DFT results

crystal  space group  theory  formation enthalpy [eV atom⁻¹]
NiPtS₄  P2/m, No. 10  HSE06+D3(BJ)  -0.46
Sc₂STeSe  P2/m, No. 10  r²SCAN+rVV10  -1.83